Simulation summary

Calculations on Pd<sub>3</sub>PtNi<sub>4</sub>Ge<sub>2</sub>Ti<sub>2</sub> (I4mm) with DFT (r2SCAN) (remark: doubtful: the cell and its end members may not have kept one structure) yield a mixing energy relative to Pd<sub>2</sub>Ni<sub>2</sub>GeTi and Pt<sub>2</sub>Ni<sub>2</sub>GeTi in the P4mm structure of -23.11 meV/atom.